Calculated properties

CuI [P-3m1]; r2SCAN+rVV10; me* (DOS): 0.25 m0; effective density of states at the conduction band edge at 300 K: 3.1e+18 per cm³; energy separation to the next conduction band: 1.33 eV; mh*: 2.2 m0; effective hole mass for density of states calculations: 3.9 m0; valence-band effective DOS at 300 K: 1.9e+20 per cm³; vs lab value: CuI (F-43m): hole mass 1.4 m_e (from emission band temperature shift, exciton-electron collision emission)